Task: estimate the r2SCAN on HSE06 geometries result for a Fe interstitial defect in monoclinic HfO<sub>2</sub> (P2<sub>1</sub>/c) (charge +2, spin 2, about Ci symmetry, nucleus: O with 1 Fe at 1.94 Å and 3 Hf at 2.16 to 2.21 Å, 1.94 Å from the atom with the most spin, mean of 2 alike) (remark: in a test radical the isotropic part was over 25% off the all-electron value).
Answer: ¹⁷O Fermi contact term -13.1 MHz and ¹⁷O anisotropic HFCC A<sub>aniso</sub> (A∥ = A<sub>iso</sub> + 2A_aniso) -1.68 MHz